Computed values

Formula, Symmetry, Functional, Remark, Formation energy [eV per atom]
InCu₃O₂, R3̄m, SevenNet-0 (machine-learned potential), doubtful: it relaxed to a cell whose proportions differ from the given one's by over 8%, -0.53